Computed values

An Al atom (bonded to 1 H at 1.64 Å and 4 O at 1.82 to 1.92 Å; bonded to the added H; 2.5 Å into the amorphous Al2O3 from the interface) at interstitial H (charge -1; 3.1 Å into the amorphous Al2O3 from the interface) in a stack of amorphous ZrO2 on an amorphous Al2O3 substrate was studied in r2SCAN ΔSCF on HSE06 geometries (remark: atoms' shifts narrowly missed their lab check; one small model of the interface; includes a wider rearrangement of the stack; the frozen core made Al's shifts 12% off in test molecules), where its XPS binding-energy shift of Al 2p from the same atom's defect-free value equals -0.97 eV.
Within DFT-HSE06, an interstitial H atom near the interface of HfO2 with GaN(0001) (depth 1.0 Å in amorphous HfO2 from interface 1 (Ga-polar (0001) GaN/a-HfO2), q = +1: bonded to 1 O, q = -1: bonded to 2 Hf) (remark: one site in one model; the H stays a proton, with its electrons on the stack's own atoms) is found to have a net spin moment, q = 0 of 1 Bohr magnetons, a d_min of the H atom (bond to O, q = 0) of 0.987 Å, a q_IAO(H), charge state 0 of 0.36 e and a maximum on-site spin moment from Hirshfeld partitioning, on Hf, charge state 0 of 0.30 Bohr magnetons.
Within LAK with a full core hole on r2SCAN geometries, an O atom (neighbours Ga at 1.88 Å (which has 4 O), Ga at 1.90 Å (4 O), Ga at 1.92 Å (5 O)) in amorphous Ga-Zn oxide (Ga:Zn = 2:1) (defect-free, quenched sample 6, 1 eV broadening, energy scale calibrated to ZnO's measured peak) (remark: not checked against measurements; a learned potential made the glass) is found to have an O K-edge XAS peak cross-section (1st of 2 peaks) of 1.26 Mb and an O K-edge XAS intensity at the top of peak 2 of 2 (as a cross section) of 0.67 Mb.
Within DFT-r2SCAN, a defect pair of Sc on the Al site and a N self-interstitial in wurtzite AlN (charge -3, atom: Al with 5 N at 1.92 to 2.04 Å, 1.9 Å from the defect) is found to have a net Bader charge on Al in the ground state of 2.41 e and a Bader charge difference Δq of Al (defective minus pristine crystal) of 0.01 e.
the protonolysis reaction Ta(NH2)I4(g) + NH3(g) → Ta(NH2)2I3(g) + HI(g) was studied in ωB97M-V//ωB97X-D3(BJ) (remark: this method missed its lab check on activation energies), where its enthalpy change at 298 K from the separated reactants to the singlet activated complex of step 1 of 2 equals 2.6 kJ mol⁻¹.
The reaction 1/2 N2(g) → N(surface) on N adsorbed on clean Ir(100), coverage 3.4 nm⁻² (periodic surface cell, 1.18 nm² in area) was studied in r2SCAN+rVV10 (remark: this method missed its lab check; a rebuilt layer, which a real surface needn't reach), where its coverage-averaged reaction energy, 0 → this coverage equals -0.38 eV and its mean ΔE_rxn from 0.9 nm⁻² up to this coverage equals -0.41 eV.
Ca on Al's site next to interstitial Cu in α-Al2O3 (space group R-3c) (charge +1, spin 1/2, about C1 symmetry, nucleus: Ca with 6 O at 2.06 to 2.31 Å, part of the defect, 3.86 Å from the atom with the most spin) was studied in DFT-HSE06, where its ⁴³Ca quadrupolar coupling constant CQ equals -4.10 MHz, its η equals 0.17, its net unpaired spin inside the atomic Voronoi polyhedron equals 0.002 electrons and its d-orbital spin population in the atom's PAW sphere equals 0.001 electrons.
the aqueous cleavage of the Si-N bond of Si(NH2)3-N(SiH3)2 (a cluster model of silicon nitride) by HF2⁻ with NH4⁺ (3 further explicit waters, etchant at 1 mol/L, its parts already together, associative path) was studied in PBE0-D3(BJ)/SMD//B3LYP-D4 (remark: this method missed its lab check), where its ΔG of the first intermediate (adduct) vs. separated reactants at 25 °C equals -29.6 kJ mol⁻¹, its Gibbs free energy of the second transition state (H transfer) relative to the separated reactants at 25 °C equals -19.0 kJ mol⁻¹ and its ΔG‡ for Si-F bond formation via TS3 measured from the separated reactants at 25 °C equals -2.3 kJ mol⁻¹.
Within BEEF-vdW on rescaled rev-vdW-DF2 geometries, N occupying an interstitial site under the Si-terminated (021) face of C49-TiSi2 (axes a < c < b, the most weakly bound atom of an adsorbed layer of 4.9 N atoms/nm² (4 per cell), with the others left on the surface, most stable site 2.37 to 4.73 Å deep) (remark: the same calculation in rev-vdW-DF2 missed its lab check on pure metals; the real surface would probably be partly covered by its own adatoms) is found to have a relative energy vs. surface N of 2.15 eV.
Within HSE06 ΔSCF on r2SCAN geometries, a defect pair of Be on the Si site and an O interstitial defect in 4H-SiC (4H polytype, charge 0, on the Si site with 4 C at 1.89 to 1.90 Å, atom: C with 1 O at 1.58 Å and 3 Si at 1.86 to 2.00 Å, 1.6 Å from the defect) (remark: such values missed their lab check) is found to have a ΔEB(C 1s) relative to the same site in the perfect lattice of 2.03 eV and a C 1s core-level shift with respect to the site-averaged pristine bulk value of 2.06 eV.
A B self-interstitial in cubic BN (charge -1, Cs but nearly C2v symmetry, local vibrational mode: the 3rd highest of 3) was studied in RPBE at r2SCAN's lattice, where its harmonic wavenumber equals 1486 cm^-1.
interstitial H near the Si2N2O/Si(001) interface (within amorphous Si2N2O, 0.1 Å off interface 2, attached to 1 N in charge state q = +1, to 1 Si in charge state q = -1) was studied in HISS (remark: one site in one model; its depth differs with its charge; the same calculation in HSE06 missed its lab check), where its ε(+1/-1) − E_VBM, Si equals 1.24 eV.
Within r2SCAN+rVV10, a shorted capacitor of tetragonal (P4mm) PbZr0.5Ti0.5O3 (001) between Ir(001) electrodes (16 cation planes thick, ending in (Zr,Ti)O2 below and PbO above, ordered alloy, fcc Ir strained to fit the film, abrupt single-domain model, polarized away from the top interface, planes counted from the interface that the polarization points away from) (remark: not checked against measurements) is found to have a layer-projected DOS at the Fermi energy, cation layer 1 of 0.21 per eV per cation, a layer-projected DOS at the Fermi energy, cation layer 2 of 0.031 per eV per cation, a layer-projected DOS at the Fermi energy, cation layer 3 of 0.0083 per eV per cation, a layer-projected DOS at the Fermi energy, cation layer 4 of 0.00081 per eV per cation, a layer-projected DOS at the Fermi energy, cation layer 5 of 0.00050 per eV per cation and a layer-projected DOS at the Fermi energy, cation layer 6 of 3e-05 per eV per cation.
Within rev-vdW-DF2, H in place of one Rh atom 0.7 Å below the stepped Rh(211) surface (H sits at the side of the vacancy, whose formation is included) is found to have a height of H relative to the top atomic plane of the clean surface of -0.10 Å, a H displacement from the ideal lattice site of 1.95 Å, a d_min(H–Rh) of 1.74 Å, a net Bader charge of H of -0.12 e and a largest host-lattice atomic displacement u_max of 0.11 Å.
Within rev-vdW-DF2, an ordered monolayer of the sulfonic acid C12H26O3S (R-SO3H → RSO3* + ½ H2, R = dodecyl) on pristine (110) facet of Ta (remark: this kind of calculation missed its lab check) is found to have a packing density with the lowest energy per molecule among 3.72, 4.35 and 5.21 of 3.72 molecules/nm².
An O atom (bonded to 4 In; 3.19 Å from the defect) at an O vacancy (charge 0; the missing O was bonded to 2 In, 1 Ga and 1 Zn; nearest metals Ga at 1.4 Å, In at 2.0 Å, In at 2.2 Å, Zn at 2.6 Å and Ga at 3.2 Å) in amorphous In-Ga-Zn oxide (In:Ga:Zn = 3:1:1) was studied in DFT-r2SCAN (remark: not checked against measurements; a learned potential made the glass; it may ionize in a larger cell; with the core hole its sign may differ), where its initial-state O 1s core-level shift (CLS) from the mean O binding energy in the defect-free film equals -0.32 eV and its initial-state oxygen 1s core-electron binding energy minus that of the same atom without the defect equals 0.01 eV.
CH3 adsorbed on Cl-precovered Mo(110) with 5.3 Cl atoms per nm² (slab area 1.12 × 10⁻¹⁴ cm² per cell) was studied in RPBE//rev-vdW-DF2 (remark: the same calculation in rev-vdW-DF2 missed its lab check on clean surfaces; the layer rearranges into a higher form than its reference, and a lower one may exist), where its energy of adsorption (negative = exothermic) equals -1.38 eV and its change in adsorption energy relative to the clean surface (positive = weaker binding) equals 0.66 eV.
A C atom (in a molecule with no bond to the surface; bonded to 2 H, O and C) of intact adsorbed BuOH on low-cristobalite SiO2 (101) facet carrying trimethylsilyloxy groups at 2.4/nm² and OH at 2.4/nm² (areal coverage of 0.61 per square nanometer) was studied in PBEsol ΔSCF on r2SCAN+rVV10 geometries (remark: its lab check passed, but had no case like this; one of several forms of this termination), where its EB(C 1s) (adsorbate-free surface E_vac = 0, calibrated to one experimental line) equals 290.96 eV.
In2O3 in the Ia-3 structure with 1.56% substitution of In by Ta (4.8×10²⁰ cm⁻³) (charge-neutral periodic doping, site bonded to 6 oxygen atoms, cell fixed to the undoped r2SCAN lattice, dopant site symmetry 2, no spin-orbit interaction) was studied in TASK on r2SCAN geometries (remark: not checked against measurements; another form is close in energy, and other methods may prefer it), where its εF − εc for the undoped host with a jellium background at matched electron concentration equals 1.119 eV.
Mo on Ga's site in β-Ga2O3 (space group C2/m) (charge 0, spin 3/2, on the Ga site with 6 O at a mean 2.00 Å, about Cs symmetry, nucleus: Ga with 6 O at 1.93 to 2.08 Å, 3.09 Å from the atom with the most spin, mean of 2 alike) was studied in r2SCAN on HSE06 geometries (remark: the isotropic part lacks core polarization; in a test radical the isotropic part was over 25% off the all-electron value), where its ⁶⁹Ga isotropic hyperfine coupling equals 60.4 MHz and its axial hyperfine coupling constant b of ⁶⁹Ga (with A∥ = a + 2b) equals 0.81 MHz.
Within rev-vdW-DF2//r2SCAN+rVV10, the ligand transfer F* + Zn(C2H5)2 → C2H5* + ZnF(C2H5), which hands C2H5 to a top Li atom (originally bonded to 5 F) on LiF(100) (1.18 nm² cell) (remark: not checked against measurements) is found to have an adsorption energy before reaction (negative if bound) of -0.33 eV and a reaction energy from the separated reactants to the separated products of 2.52 eV.
Within LAK on r2SCAN geometries, an O atom (bonded to 1 In, 1 Ga and 1 Zn; 2.15 Å from the defect) at interstitial H (charge +1; as a hydroxyl; nearest metals Zn at 2.4 Å, In at 2.5 Å, Zn at 2.7 Å, In at 2.8 Å and Ga at 2.8 Å) in amorphous InGaZnO_x (In/Ga/Zn molar ratio 3/1/2) (remark: such values missed their lab check; a learned potential made the glass; the sign means little, as η is near 1) is found to have a ¹⁷O QCC (C_Q) of -3.58 MHz.
Within G0W0@ωB97X-D3(BJ)//ωB97X-D3(BJ), gaseous W(PF3)3 (name: tris(trifluorophosphine)tungsten) (remark: not checked against measurements) is found to have an ionisation energy of occupied level 1, counted from the highest, degenerate levels grouped of 8.6 eV, an ionisation energy of occupied level 2, counted from the highest, degenerate levels grouped of 8.8 eV, an ionisation energy of occupied level 3, counted from the highest, degenerate levels grouped of 12.7 eV, an ionisation energy of occupied level 4, counted from the highest, degenerate levels grouped of 14.0 eV, an ionisation energy of occupied level 5, counted from the highest, degenerate levels grouped of 15.3 eV and an ionisation energy of occupied level 6, counted from the highest, degenerate levels grouped of 15.6 eV.
Within optB88-vdW//rev-vdW-DF2, the reaction HfBr4(g) + 4 SiH4(g) → HfSi2(s) + 2 SiBr2(g) + 8 H2(g) (remark: this method missed its lab check, putting depositions too far uphill) is found to have an electronic energy of reaction of 3.46 eV, a free energy change of the reaction at 200 °C, 1 bar of each gas of 0.41 eV, a free energy change of the reaction at 300 °C, 1 bar of each gas of -0.16 eV and a free energy change of the reaction at 400 °C, 1 bar of each gas of -0.74 eV.